First-principles data

[r2SCAN] Mn4CuAl3 [I4/mmm, No. 139]: volume = 13.4 Å³/atom